Computed values

Compound, Case, Method, Remark, Result
Zn diffusion along the coincidence interface of Ru(0001) with Si-terminated 3C-SiC(111), "matched at 4:3 surface cells, rotated by 30°, SiC strained by 1.4% and 1.4%", PBEsol, the same calculation in r2SCAN missed its lab check; an idealized interface, segregation energy relative to the most stable site in bulk Ru (negative = favourable) -0.69 eV
amorphous In-Ga-Zn oxide (In:Ga:Zn = 1:4:1), "Zn atom (bonded to 4 O; 2.72 Å from the defect) at interstitial H (charge -1; as H on metal; nearest metals Ga at 1.7 Å, Ga at 1.8 Å, Ga at 2.6 Å, Zn at 2.7 Å and In at 3.1 Å)", r2SCAN, "not checked against measurements; a learned potential made the glass; usually not the lowest form at this charge; without the cell's charged background, about 0.2 eV higher per unit of positive charge; with the core hole its sign may differ", "initial-state Zn 1s core-level binding energy shift relative to the Zn average in the defect-free film 0.24 eV; initial-state contribution to the Zn 1s binding energy shift, referenced to the same atom with no defect present 0.08 eV"